DFT results

[r2SCAN+rVV10] H-terminated Si(001)-(2×1) under +3.0% biaxial strain, neutral Sb atom on Si's site, 2.51 nm² supercell: mean Sb–host bond length with Sb in the top atomic layer = 2.62 angstrom, ⟨d(Sb–host)⟩ for Sb in atomic layer 2 = 2.62 angstrom, mean length of the Sb atom's bonds to the host (in the third atomic layer (between the dimer rows)) = 2.62 Å, mean length of the Sb atom's bonds to the host (in the third atomic layer (under a dimer row)) = 2.57 Å, mean length of the Sb atom's bonds to the host (in the fourth atomic layer (between the dimer rows)) = 2.61 Å, mean length of the Sb atom's bonds to the host (in the fourth atomic layer (under a dimer row)) = 2.56 Å